Simulation summary

vdW-DF-cx gives monoclinic ZrTiSe2S2 in P2/m (remark: doubtful: the gap is so narrow that the bands may be crossed or inverted) a calculated VBM–CBM gap of 0.07 eV. r²SCAN gives the (10-10) facet of trigonal Sr2CdO3 in P-3m1 (thickness t = 12.3 Å) a calculated VBM–CBM gap of 1.85 eV.